With HSE06, we obtain for Na1 O2 Ta1 (P6$_3$/mmc, hexagonal) a computed smallest direct band-gap energy E$_g$,dir of 2.38 eV and a computed E$_g$ (with SOC) of 2.29 eV. With HSE06, we obtain for Ba3 Nb2 O12 Tc2 (Pn-3m, cubic) a computed smallest direct band-gap energy E$_g$,dir of 1.45 eV, a density ρ of 6.38 g/cm^3 and a signed distance to the hull of all other phases (positive above) of 41 meV atom⁻¹. In the lab, Ti2O3 (corundum, R-3c) shows a density of 4486 kg/m³ (calculated density). Calculations on bixbyite-type dititanium trioxide with r2SCANh yield a computed smallest direct band-gap energy E$_g$,dir of 0.76 eV, a density ρ of 4.39 g/cm^3 and a signed distance to the hull of all other phases (positive above) of 9 meV atom⁻¹. Calculations on Au1 F6 Li2 (P4$_2$/mnm, tetragonal) with HSE06 yield a computed smallest direct band-gap energy E$_g$,dir of 2.64 eV. Calculations on AgCuAl2S4 (Pc) with HSE06 yield a computed smallest direct band-gap energy E$_g$,dir of 3.19 eV. Experiment gives Rh2S3 (orthorhombic, Pbcn) a band gap of 0.8 eV (thermal gap). Calculations on dirhodium trisulfide (R-3c, rhombohedral) with HSE06 yield a computed smallest direct band-gap energy E$_g$,dir of 1.43 eV. With r2SCAN+U, we obtain for Br1 F2 V1 (I4$_1$/amd, tetragonal) a computed smallest direct band-gap energy E$_g$,dir of 1.15 eV. With r2SCAN+U, we obtain for As1 Co5 O8 (C2/m, monoclinic) a computed smallest direct band-gap energy E$_g$,dir of 0.90 eV. Calculations on superfluorous phase B (Mg$_{10}$Si$_3$O$_{14}$F$_4$) with HSE06 yield a computed smallest direct band-gap energy E$_g$,dir of 6.99 eV. With r2SCAN+U, we obtain for Ni2 O5 Sc2 (P-1, triclinic) a computed smallest direct band-gap energy E$_g$,dir of 3.69 eV. With HSE06, we obtain for Ag2 Cl3 Li1 (P-3m1, trigonal) a computed smallest direct band-gap energy E$_g$,dir of 3.47 eV. Calculations on Cd1 Se2 Te1 Zn2 (Cc, monoclinic) with HSE06 yield a computed smallest direct band-gap energy E$_g$,dir of 1.94 eV. With HSE06, we obtain for B9 N9 Sb2 (P321, trigonal) a computed smallest direct band-gap energy E$_g$,dir of 1.47 eV. Experimentally, BaBi2O6 (P-31m) has an optical gap of 2.6 eV (diffuse reflectance). With HSE06, we obtain for BaBi2O6 (P-31m) a computed smallest direct band-gap energy E$_g$,dir of 2.85 eV. Calculations on Li2Ca2NdYF12 (C2) with r2SCAN0 (remark: 4f levels left out) yield a computed smallest direct band-gap energy E$_g$,dir of 10.59 eV and a computed E$_g$ (with SOC) of 10.57 eV. With HSE06, we obtain for Mg3 Mn1 N4 Sc1 (P2$_1$/m, monoclinic) a computed smallest direct band-gap energy E$_g$,dir of 1.55 eV and a density ρ of 3.63 g/cm^3. Calculations on Ca1 Cd1 Se2 (P6$_3$/mmc, hexagonal) with r2SCAN yield a computed smallest direct band-gap energy E$_g$,dir of 1.54 eV. Calculations on Mo3 Ni2 O8 (P6$_3$mc, hexagonal) with HSE06 yield a computed smallest direct band-gap energy E$_g$,dir of 2.79 eV. Measurements on Fe2O3 (corundum, R-3c) find a smallest direct gap of 2.58 eV (photoelectrochemical spectral response). Calculations on iron sesquioxide (Cmc2$_1$, orthorhombic) with r2SCAN+U yield a computed smallest direct band-gap energy E$_g$,dir of 3.18 eV. Calculations on Bi2 S5 (C2, monoclinic) with r2SCAN+rVV10 yield a computed smallest direct band-gap energy E$_g$,dir of 0.82 eV. With HSE06, we obtain for Bi1 Fr2 H1 (I4mm, tetragonal) a computed smallest direct band-gap energy E$_g$,dir of 1.40 eV. With r2SCAN, we obtain for Ag1 Al1 O3 Zn1 (R3m, rhombohedral) a computed smallest direct band-gap energy E$_g$,dir of 1.57 eV. With HSE06+D3, we obtain for Co2 La2 S5 (Cmc2$_1$, orthorhombic) a computed smallest direct band-gap energy E$_g$,dir of 2.03 eV and a density ρ of 5.18 g/cm^3. Calculations on bismuth oxyselenide (I4/mmm, tetragonal) with HSE06 yield a computed smallest direct band-gap energy E$_g$,dir of 2.13 eV.